Within SevenNet-l3i5 (machine-learned potential), Cd₃MnTe₄ (space group R3m, No. 160) is found to have a modulus of rigidity (Hill average) of 11.77 GPa, a Young's modulus (Voigt–Reuss–Hill average) of 31.92 GPa, a c11 of 55.71 GPa, a c12 of 29.83 GPa, a c13 of 25.55 GPa and a c33 of 58.89 GPa.

Within PET-OMat-S (machine-learned potential), WSi₇C₈ (space group P3m1, No. 156) is found to have a modulus of rigidity (Hill average) of 141.9 GPa, a Young's modulus (Voigt–Reuss–Hill average) of 348.0 GPa, a c11 of 428.3 GPa, a c12 of 118.5 GPa, a c13 of 79.25 GPa and a c33 of 496.7 GPa.

SrAuBi (space group P6₃/mmc, No. 194) was studied in vdW-DF3-opt2, where its modulus of rigidity (Hill average) equals 23.91 GPa, its Young's modulus (Voigt–Reuss–Hill average) equals 61.22 GPa, its c11 equals 111.4 GPa, its c12 equals 60.47 GPa, its c13 equals 18.78 GPa and its c33 equals 51.02 GPa.

Within PET-OMat-S (machine-learned potential), TiCu₂Al (space group P6₃/mmc, No. 194) is found to have a modulus of rigidity (Hill average) of 69.33 GPa, a Young's modulus (Voigt–Reuss–Hill average) of 176.4 GPa, a c11 of 227.6 GPa, a c12 of 95.82 GPa, a c13 of 66.25 GPa and a c33 of 248.6 GPa.

Al₄PAs₃ (space group Amm2, No. 38) (on the lattice of Ga4PAs3) was studied in r²SCAN, where its modulus of rigidity (Hill average) equals 46.98 GPa, its Young's modulus (Voigt–Reuss–Hill average) equals 118.4 GPa, its Poisson's ratio (Hill) equals 0.260, its polycrystalline P-wave velocity equals 6.511 km/s and its polycrystalline transverse sound velocity equals 3.708 km/s.

AuCdGa2 (space group Cmcm) was studied in PET-OMat-S (machine-learned potential), where its modulus of rigidity (Hill average) equals 11.41 GPa, its Young's modulus (Voigt–Reuss–Hill average) equals 32.13 GPa, its Poisson's ratio (Hill) equals 0.409, its polycrystalline P-wave velocity equals 2.827 km/s, its polycrystalline transverse sound velocity equals 1.111 km/s and its θD from the mean sound velocity equals 137.7 K.

Hg₂SiTe₄ (space group I-42m, No. 121) was studied in MACE-MPA-0 (machine-learned potential), where its modulus of rigidity (Hill average) equals 11.47 GPa, its Young's modulus (Voigt–Reuss–Hill average) equals 27.65 GPa, its c11 equals 24.79 GPa, its c12 equals 5.97 GPa, its c13 equals 13.17 GPa and its c33 equals 30.92 GPa.

Within PET-OMat-S (machine-learned potential), Fe₃Pt (space group P2/m, No. 10) is found to have a modulus of rigidity (Hill average) of 60.54 GPa, a Young's modulus (Voigt–Reuss–Hill average) of 162.1 GPa, a Poisson's ratio (Hill) of 0.339, a polycrystalline P-wave velocity of 4.632 km/s, a polycrystalline transverse sound velocity of 2.288 km/s and a θD from the mean sound velocity of 325.1 K.

Ag2PbSe3 (space group Cmc21) was studied in MACE-MPA-0 (machine-learned potential), where its modulus of rigidity (Hill average) equals 6.55 GPa, its Young's modulus (Voigt–Reuss–Hill average) equals 18.69 GPa, its Poisson's ratio (Hill) equals 0.426, its polycrystalline P-wave velocity equals 2.873 km/s, its polycrystalline transverse sound velocity equals 1.031 km/s and its θD from the mean sound velocity equals 112.7 K.

Within MACE-MPA-0 (machine-learned potential), lanthanum lutetium oxide (space group Imma, No. 74) is found to have a modulus of rigidity (Hill average) of 63.44 GPa, a Young's modulus (Voigt–Reuss–Hill average) of 164.5 GPa, a Poisson's ratio (Hill) of 0.296, a polycrystalline P-wave velocity of 5.199 km/s, a polycrystalline transverse sound velocity of 2.797 km/s and a θD from the mean sound velocity of 378.5 K.

Within SevenNet-0 (machine-learned potential), GdAuOS (space group Cmme, No. 67) is found to have a modulus of rigidity (Hill average) of 30.03 GPa, a Young's modulus (Voigt–Reuss–Hill average) of 80.46 GPa, a Poisson's ratio (Hill) of 0.340, a polycrystalline P-wave velocity of 3.671 km/s, a polycrystalline transverse sound velocity of 1.809 km/s and a θD from the mean sound velocity of 229.9 K.

CsRbOsO₄ (space group I-4, No. 82) was studied in r²SCAN, where its modulus of rigidity (Hill average) equals 2.93 GPa, its Young's modulus (Voigt–Reuss–Hill average) equals 8.28 GPa, its c11 equals 27.10 GPa, its c12 equals 12.74 GPa and its c13 equals 11.50 GPa.

Au₈Zn₂Ga (space group C2/m, No. 12) was studied in PET-MAD-S 1.6 (machine-learned potential), where its modulus of rigidity (Hill average) equals 14.64 GPa, its Young's modulus (Voigt–Reuss–Hill average) equals 41.91 GPa, its Poisson's ratio (Hill) equals 0.431, its polycrystalline P-wave velocity equals 2.781 km/s, its polycrystalline transverse sound velocity equals 0.967 km/s and its θD from the mean sound velocity equals 127.0 K.

Hf₄BO₃ (space group Pm-3m, No. 221) (on the lattice of Hf4BN3) was studied in SevenNet-0 (machine-learned potential), where its modulus of rigidity (Hill average) equals 71.05 GPa, its Young's modulus (Voigt–Reuss–Hill average) equals 195.8 GPa, its c11 equals 465.9 GPa, its c12 equals 168.9 GPa, its c44 equals 41.22 GPa and its Poisson's ratio (Hill) equals 0.378.

InMoW2Se3 (space group P21/m) was studied in SevenNet-0 (machine-learned potential), where its modulus of rigidity (Hill average) equals 13.56 GPa, its Young's modulus (Voigt–Reuss–Hill average) equals 35.05 GPa, its Poisson's ratio (Hill) equals 0.292, its polycrystalline P-wave velocity equals 2.313 km/s, its polycrystalline transverse sound velocity equals 1.253 km/s and its θD from the mean sound velocity equals 147.7 K.

Within SevenNet-0 (machine-learned potential), Sr₄Al₅Sn (space group Amm2, No. 38) is found to have a modulus of rigidity (Hill average) of 11.92 GPa, a Young's modulus (Voigt–Reuss–Hill average) of 31.81 GPa, a Poisson's ratio (Hill) of 0.334, a polycrystalline P-wave velocity of 3.850 km/s, a polycrystalline transverse sound velocity of 1.921 km/s and a θD from the mean sound velocity of 204.1 K.

Within PET-MAD-S 1.6+D3(BJ) (machine-learned potential), Ag₂In₄BiSbSe₄ (space group C222, No. 21) is found to have a modulus of rigidity (Hill average) of 12.20 GPa, a Young's modulus (Voigt–Reuss–Hill average) of 33.66 GPa, a Poisson's ratio (Hill) of 0.380, a polycrystalline P-wave velocity of 3.224 km/s, a polycrystalline transverse sound velocity of 1.419 km/s and a θD from the mean sound velocity of 153.2 K.

Mn2RuZnC (space group P4/mmm) was studied in PET-OMat-S (machine-learned potential) (remark: not the ground state), where its modulus of rigidity (Hill average) equals 71.35 GPa, its Young's modulus (Voigt–Reuss–Hill average) equals 179.2 GPa, its c11 equals 220.9 GPa, its c12 equals 8.65 GPa, its c13 equals 81.63 GPa and its c33 equals 407.7 GPa.

Within PET-OMat-S (machine-learned potential), Mg₄Pt₃Hg (space group P4/mmm, No. 123) is found to have a modulus of rigidity (Hill average) of 30.71 GPa, a Young's modulus (Voigt–Reuss–Hill average) of 83.55 GPa, a c11 of 152.9 GPa, a c12 of 52.00 GPa, a c13 of 93.96 GPa and a c33 of 111.7 GPa.

Within PET-OMat-S (machine-learned potential), YZn₂Ga₂ (space group I4/mmm, No. 139) is found to have a modulus of rigidity (Hill average) of 32.42 GPa, a Young's modulus (Voigt–Reuss–Hill average) of 84.82 GPa, a c11 of 105.0 GPa, a c12 of 47.32 GPa, a c13 of 62.40 GPa and a c33 of 113.8 GPa.

Y₂MoCo₂ (space group Immm, No. 71) was studied in PET-OMat-S (machine-learned potential), where its modulus of rigidity (Hill average) equals 35.59 GPa, its Young's modulus (Voigt–Reuss–Hill average) equals 95.78 GPa, its Poisson's ratio (Hill) equals 0.345, its polycrystalline P-wave velocity equals 4.666 km/s, its polycrystalline transverse sound velocity equals 2.267 km/s and its θD from the mean sound velocity equals 285.3 K.

NaBaZnBi (space group F-43m, No. 216) was studied in MACE-MPA-0 (machine-learned potential), where its modulus of rigidity (Hill average) equals 7.68 GPa, its Young's modulus (Voigt–Reuss–Hill average) equals 20.63 GPa, its c11 equals 33.64 GPa, its c12 equals 16.04 GPa, its c44 equals 7.01 GPa and its Poisson's ratio (Hill) equals 0.343.

Within PET-MAD-S 1.6 (machine-learned potential), Cd₂PbSiAs₄ (space group I-42m, No. 121) is found to have a modulus of rigidity (Hill average) of 24.74 GPa, a Young's modulus (Voigt–Reuss–Hill average) of 64.75 GPa, a c11 of 76.44 GPa, a c12 of 45.37 GPa, a c13 of 45.82 GPa and a c33 of 80.06 GPa.

Within EAM (force field), W₂PtAl₃ (space group R-3m, No. 166) (remark: doubtful: it relaxed to a cell whose proportions differ from the given one's by over 8%) is found to have a modulus of rigidity (Hill average) of 63.68 GPa, a Young's modulus (Voigt–Reuss–Hill average) of 172.7 GPa, a c11 of 283.7 GPa, a c12 of 160.7 GPa, a c13 of 156.4 GPa and a c33 of 289.7 GPa.

Within PET-OMat-S (machine-learned potential), Zr₃Pt₄As₄ (space group I-42m, No. 121) is found to have a modulus of rigidity (Hill average) of 33.89 GPa, a Young's modulus (Voigt–Reuss–Hill average) of 91.92 GPa, a c11 of 143.0 GPa, a c12 of 97.35 GPa, a c13 of 87.08 GPa and a c33 of 132.7 GPa.

Within SevenNet-0+D3(BJ) (machine-learned potential), Zr2TiVS8 (space group P-3m1) is found to have a modulus of rigidity (Hill average) of 22.81 GPa, a Young's modulus (Voigt–Reuss–Hill average) of 57.60 GPa, a c11 of 116.1 GPa, a c12 of 29.93 GPa, a c13 of 13.86 GPa and a c33 of 50.86 GPa.

BeHgGe₂P₄ (space group Aem2, No. 39) was studied in PET-MAD-S 1.6 (machine-learned potential), where its modulus of rigidity (Hill average) equals 44.52 GPa, its Young's modulus (Voigt–Reuss–Hill average) equals 111.8 GPa, its highest Gamma-point phonon wavenumber of the calculated cell equals 565.3 cm^-1, its ΔE relative to the I-4 configuration equals 27.36 meV atom⁻¹, its Poisson's ratio (Hill) equals 0.256 and its polycrystalline P-wave velocity equals 5.217 km/s.

Li₅HF₄ (space group R-3m, No. 166) was studied in PET-MAD-S 1.6+D3(BJ) (machine-learned potential), where its modulus of rigidity (Hill average) equals 55.01 GPa, its Young's modulus (Voigt–Reuss–Hill average) equals 129.5 GPa, its c11 equals 145.6 GPa, its c12 equals 31.29 GPa, its c13 equals 25.06 GPa and its c33 equals 147.9 GPa.

Within PBEsol, YGeTaO6 (space group P312) is found to have a modulus of rigidity (Hill average) of 74.77 GPa, a Young's modulus (Voigt–Reuss–Hill average) of 195.0 GPa, a c11 of 314.8 GPa, a c12 of 146.6 GPa and a c13 of 109.0 GPa.

NiAgAl₄ (space group P3m1, No. 156) was studied in PET-OMat-S (machine-learned potential), where its modulus of rigidity (Hill average) equals 36.41 GPa, its Young's modulus (Voigt–Reuss–Hill average) equals 97.23 GPa, its c11 equals 132.0 GPa, its c12 equals 75.05 GPa, its c13 equals 74.09 GPa and its c33 equals 183.1 GPa.

Within SevenNet-l3i5 (machine-learned potential), Cs2WBr4I2 (space group I4/mmm) is found to have a modulus of rigidity (Hill average) of 3.29 GPa, a Young's modulus (Voigt–Reuss–Hill average) of 8.70 GPa, a c11 of 12.84 GPa, a c12 of 5.24 GPa, a c13 of 6.67 GPa and a c33 of 10.72 GPa.

In5GaAlSb7 (space group R3m) was studied in PET-MAD-S 1.6 (machine-learned potential), where its modulus of rigidity (Hill average) equals 24.91 GPa, its Young's modulus (Voigt–Reuss–Hill average) equals 64.64 GPa, its c11 equals 85.29 GPa, its c12 equals 32.34 GPa, its c13 equals 42.88 GPa and its c33 equals 72.40 GPa.